## clean Al-adatom AlN(0001̄)-(2×2) surface, neutral P atom on N's site, cell cross-section 1.00 nm² parallel to the surface
HSE06-D3(BJ)//r2SCAN+rVV10 results
remark: r2SCAN+rVV10 missed its lab check
segregation energy from the fifth atomic layer to the top atomic layer (a site that bears an adatom) (negative if favourable): -2.55 eV
segregation energy from the fifth atomic layer to the top atomic layer (a threefold site) (negative if favourable): -1.83 eV
segregation energy from the fifth atomic layer to the third atomic layer (negative if favourable): -1.56 eV